DFT results

Calculations on the etch step (*Ge)2(*GeH)SiF + HF(g) → (*Ge)2SiF2 + *GeH2 (HF breaking the Si-Ge dimer bond; Ge in place of three of the site's Si neighbours) on Si(100)-(2×1):H with one H on each dimer atom (1.18 nm² supercell) with r²SCAN+rVV10 yield a ZPE correction to the activation energy from the adsorbed state of -0.09 eV, a zero-point correction to the apparent activation barrier, measured from the separated reactants of -0.02 eV, a ΔZPE_ads (before reaction) of 0.07 eV and a ZPE correction to the reaction energy (separated reactants → product) of 0.03 eV.